Calculations on the gas-phase protolysis Al(CH3)2(OH) + H2O → Al(CH3)(OH)2 + CH4 with ωB97X-D3(BJ) yield a Al-O distance (new bond in the first product) of 1.70 Å, a Al-O Mayer bond order (new bond in the first product) of 1.22, a Hirshfeld charge on the Al in the first product of 0.66 e, a H-C distance (new bond in the second product) of 1.10 Å and a H-C Mayer bond order (new bond in the second product) of 1.00.

With B3LYP-D4/C-PCM, we obtain for Al(OH)2(H2O)–OAl(OH)2(H2O) in aqueous solution (prior to attack on the bond marked by the dash) a Al-O distance (bond to the leaving group) of 1.843 Å.